Calculated properties

crystal & symmetry & system & functional & remark & result \\
\hline
an O vacancy with 2 N in place of 2 O beside it near the interface of amorphous SiO2 on β-Ga2O3(-201) & - & 1.0 Å into the β-Ga2O3 from interface 1 & HISS & one site in one model; one charge is only metastable; the defect moves or rebonds away from this site; includes a wider rearrangement of the stack; the same calculation in HSE06 missed its lab check & transition level above valence band of β-Ga2O3 (0/-1) 6.78 eV; transition level above valence band of β-Ga2O3 (0/-2) 5.79 eV \\
aqueous Si(OH)$_3$-CH$_2$Si(OH)$_3$ + H2O reaction (Si–C cleavage, cluster model of SiC or SiCO) & - & model with 3 extra explicit waters, reacting associatively in pure water & LC-ωPBE-D3(BJ)/SMD//B3LYP-D4 & this method missed its lab check; the change with temperature is unreliable & log10 of the Eyring rate per bond in s⁻¹ (80 °C, in pure water) -15.5; log10 of the Eyring rate per bond in s⁻¹ (160 °C, in pure water) -12.1 \\
wurtzite BeO & P6$_3$mc & B at the Be position neighboring a Be-site vacancy, ground-state structure at each charge state q & DD-r²SCAN & not checked against measurements & relaxation volume (charge 0) 0.0 Å³; slope of the formation energy with tensile biaxial strain in the (001) plane (charge 0) -38 meV/%; slope of the formation energy with tensile strain under uniaxial stress along [100] (charge 0, minimum over orientations) -16 meV/%; slope of the formation energy with tensile strain under uniaxial stress along [100] (charge 0, maximum over orientations) -13 meV/% \\
reaction Hf(N(CH3)2)4(NH2)* + H* → Hf(N(CH3)2)3(NH2)* + HN(CH3)2* on Hf/N-terminated HfN(100) & - & - & rev-vdW-DF2 & a much lower path may exist & Hf-N distance in the transition state (breaking bond) 3.39 Å; N-H distance in the transition state (forming bond) 1.45 Å; magnitude of the transition state's imaginary frequency (rigid slab) 717 cm-1; net Bader charge on the adsorbate in the transition state -0.75 e; zero-point correction to the forward barrier -0.01 eV \\
Ru(C2H5)Cp(CO)2* → Ru(CH3CH)Cp(CO)2* + H* on Ru(0001) precovered with 5.0 C$_2$H$_5$ per nm² & - & lateral cell area: 1.59 nm² & harmonic transition-state theory on RPBE//rev-vdW-DF2 & the layer rearranges into a higher form than its reference, and a lower one may exist; the search may have missed a lower arrangement of the layer; may be too fast, as any rise to the separated fragments isn't counted; the reactant is unbound in this method, so this means little & log10 of the forward rate constant in s⁻¹ (200 °C) 7.3; log10 of the forward rate constant in s⁻¹ (300 °C) 8.4; log10 of the forward rate constant in s⁻¹ (400 °C) 9.1 \\
W & Im$\bar{3}$m & C interstitial at a ⟨100⟩ edge dislocation, b = ⟨100⟩, line direction ⟨011⟩, slip plane (011), defect spacing of 8.9 Å along the line & DFT-PBEsol & - & distance from C to its nearest atom (in the bulk) 1.94 Å; Löwdin charge of C (in the bulk) -0.69 e \\
F-43m GaSb with [Te_Sb] = 1.1×10²¹ cm⁻³ (6.25% of Sb sites) & - & ordered doping with neutral centers, lattice parameters constrained to undoped r2SCAN+rVV10 values, excluding spin-orbit coupling & DFT-r2SCAN & the same calculation in HSE06 missed its lab check; the sampled k-points may miss some valleys & Fermi level above the valence band edge 1.167 eV; rise of the absorption edge 0.716 eV; optical effective mass of the electrons 0.209 m_e; unscreened plasma energy 2.69 eV \\
otherwise clean GaAs(110) & - & reaction Cl* + H* → HCl(g) (recombinative desorption) at two top atoms that face each other across a trough (Ga-Cl and As-H), 1.35 nm² cell & r²SCAN+rVV10 & - & zero-point correction to the reaction energy (to the separated products) -0.05 eV \\
the reaction MoO2Br2(g) + 9/2 N2H4(g) → MoN(s) + Br2(g) + 7 H2(g) + 4 N2(g) + 2 H2O(g) & - & - & r²SCAN+rVV10//rev-vdW-DF2 & this method missed its lab check, putting depositions too far uphill & electronic reaction energy 0.06 eV; reaction free energy with each gas at 1 bar (200 °C) -6.75 eV; reaction free energy with each gas at 1 bar (300 °C) -7.78 eV; reaction free energy with each gas at 1 bar (400 °C) -8.85 eV \\
monoclinic ZrO$_2$ & P2$_1$/c & Ge at the Zr position neighboring Hf at the Zr position, charge -1, spin 1/2, about C1 symmetry, nucleus: O with 1 Ge at 1.84 Å, 1 Zr at 2.07 Å and 1 Hf at 2.15 Å, 1.84 Å from the atom with the most spin & PBEsol on HSE06 geometries & this charge is never the stable one & isotropic ¹⁷O hyperfine coupling a -43.4 MHz; axial ¹⁷O hyperfine coupling b (A∥ = a + 2b) -12.8 MHz; quadrupole coupling eQVzz/h of ¹⁷O -3.59 MHz; net spin on the atom (in its Voronoi cell) 0.079 electrons \\
second transition state in the aqueous cleavage of the Si-N bond of Si(OSiH3)3-NHSiH3 (a cluster model of silicon oxynitride) by H2PO4⁻ & - & 3 further explicit waters, etchant at 1 mol/L, associative path; at this point: 2 H transfers & B3LYP-D4/C-PCM & - & Si-N distance (bond to the leaving group) 1.804 Å; magnitude of the imaginary frequency 973 cm-1 \\
clean Ni(111) & - & ordered monolayer of the carboxylic acid C7H5F9O2 (R-COOH → RCOO* + ½ H2, R = 1H,1H,2H,2H-perfluorohexyl), surface density 2.75 molecules per nm², 1 in each cell & rev-vdW-DF2 & this kind of calculation missed its lab check; such changes were mostly too negative & change in work function on coating -0.51 eV \\
amorphous oxide with a metal composition of In:Ga:Zn = 5:1:6 & - & O atom (bonded to 2 In and 1 Ga at 1.84 to 2.21 Å), defect-free quenched configuration #7 & HSE06 on r²SCAN geometries & such values missed their lab check; a learned potential made the glass & quadrupole coupling C_Q of ¹⁷O -5.78 MHz \\
In-Zn-O in the amorphous phase (In:Zn at. ratio 1:2) & - & H atom (neighbours Zn at 1.61 Å (which has 3 O), Zn at 1.87 Å (4 O); nearest O at 2.53 and 2.53 Å) at an O vacancy with one H 2.4 Å away (charge -1; as H on metal; the missing O was bonded to 2 In and 2 Zn; the metals nearest to the vacant site are In at 1.8 Å, Zn at 2.2 Å, In at 2.4 Å, Zn at 2.4 Å and Zn at 3.5 Å) & HSE06 on r²SCAN geometries & such values missed their lab check, which had only other elements; a learned potential made the glass; it may ionize in a larger cell; metals trap two of the electrons, and in HSE06 such forms are almost never as stable as charge +1 & quadrupole coupling C_Q of ²H 0.063 MHz; field-gradient asymmetry η 0.27 \\
clean Ta(110) & - & ordered monolayer of the alkyne C6H10 (R-C≡CH → RCC* + ½ H2, R = butyl), surface density 3.72 molecules per nm², 2 in each cell & optB88-vdW on rev-vdW-DF2 geometries & this kind of calculation missed its lab check; such changes were mostly too negative; noisy by about 0.05 eV & change in work function on coating -0.87 eV \\
amorphous oxide with a metal composition of In:Ga:Zn = 2:1:2 & - & O atom (bonded to 3 In and 1 Ga at 1.91 to 2.21 Å), defect-free quenched configuration #7 & DFT-r2SCAN & such values missed their lab check; a learned potential made the glass & quadrupole coupling C_Q of ¹⁷O 1.03 MHz; field-gradient asymmetry η 0.72 \\
Al(CH$_3$)$_3$I_ads + Cu_ads → Al(CH$_3$)$_2$I_ads + Cu(CH$_3$)_ads on the θ-CuAl$_2$(101) surface terminated by both Al and Cu & - & - & harmonic transition-state theory on RPBE//rev-vdW-DF2 & the saddle is only one stage's, and another may be higher; DFT didn't follow the whole path & log10 of the forward rate constant in s⁻¹ (200 °C, per site at unit coverages) 5.9; log10 of the forward rate constant in s⁻¹ (300 °C, per site at unit coverages) 7.0; log10 of the forward rate constant in s⁻¹ (400 °C, per site at unit coverages) 7.8 \\
reaction (Cp)* → cyclo[CCHCHCHCH]* + H* on Si-terminated MnP-type RhSi(011) (axes b < a < c) precovered with 12.6 Si per nm² & - & lateral cell area: 1.58 nm² & r²SCAN+rVV10//rev-vdW-DF2 & the same calculation in rev-vdW-DF2 missed its lab check on clean surfaces' barriers; the barrier may be too high, as the path starts above the reactants' lowest state; the surface itself rearranges; the search may have missed a lower arrangement of the layer; the clean surface was searched harder than the layer & energy of the transition state less that on the clean surface, both relative to the gas -0.04 eV \\
F-terminated amorphous HfO$_2$ (6.7 F nm⁻²) & - & Cl atom (bonded to Ta; one of 3 alike) of intact adsorbed TaCl5, surface coverage 0.84 nm⁻² & r²SCAN ΔSCF on r²SCAN+rVV10 geometries & its lab check passed, but had no case like this; one small patch, and a learned potential made the glass; the surface is metastable, as it has a lower form & core-level Cl 2p3/2 binding energy (from the vacuum level of the adsorbate-free surface, calibrated to one measured line) 205.57 eV \\
amorphous In-Ga-Zn oxide (In:Ga:Zn = 3:1:1) & - & O atom (bonded to 3 In; 3.79 Å from the defect) at interstitial H (charge -1; as a hydroxyl; nearest metals In at 2.7 Å, In at 2.7 Å, In at 2.7 Å, In at 2.8 Å and Ga at 3.1 Å) & HSE06 on r²SCAN geometries & such values missed their lab check; a learned potential made the glass; metals trap two of the electrons, and in HSE06 such forms are almost never as stable as charge +1; includes a lasting rearrangement of the glass & quadrupole coupling C_Q of ¹⁷O 6.17 MHz \\
In-Zn-O in the amorphous phase (In:Zn at. ratio 5:1) & - & H atom (of a hydroxyl; nearest O at 1.009 and 1.62 Å; its O has Zn at 1.96 Å (which has 4 O), In at 2.21 Å (6 O), In at 2.39 Å (6 O)) at interstitial H (charge +1; as a hydroxyl; nearest metals Zn at 2.4 Å, In at 2.6 Å, In at 2.7 Å, In at 2.8 Å and Zn at 2.8 Å) & HSE06 on r²SCAN geometries & such values missed their lab check, which had only other elements; a learned potential made the glass & quadrupole coupling C_Q of ²H 0.172 MHz; field-gradient asymmetry η 0.01 \\
amorphous oxide with a metal composition of In:Ga:Zn = 10:1:1 & - & In atom (bonded to 6 O at 2.03 to 2.27 Å), defect-free quenched configuration #7 & HSE06 on r²SCAN geometries & such values missed their lab check, which had only other elements; a learned potential made the glass & quadrupole coupling C_Q of ¹¹⁵In -106 MHz \\
wurtzite GaN & P6$_3$mc & B at the Ga position neighboring B at the Ga position, charge +1, C1 symmetry, local vibrational mode: the 4th highest of 13 found about its light atoms & DFT-r2SCAN & further local modes may be missing & isotope shift of the harmonic wavenumber (¹⁰B in place of ¹¹B at both of the defect's B) 26.1 cm-1 \\
interstitially incorporated Re in amorphous Ru$_{37}$Ta$_{37}$N$_{26}$ & - & optimized from starting points in the largest free-volume pockets, avg. over sites & RPBE on r²SCAN geometries & not checked against measurements; a learned potential made the glass & solution energy (against bulk Re) 1.61 eV \\